Calculated properties

- RbAuBr4 in P21/c, interstitial H, in the growth that favours it most: r2SCAN+rVV10 with HSE06 band edges (remark: further charges may be stable) formation energy at the VBM for charge state +1 -0.18 eV, formation energy at the VBM for charge state -1 3.55 eV